DFT results

[RPBE] CsCl-type LiAu in Pm-3m, (110) surface (remark: on (110), next to Au): final-state energy E_FS for H2 dissociation (adjacent fragments, RPBE) = 0.34 eV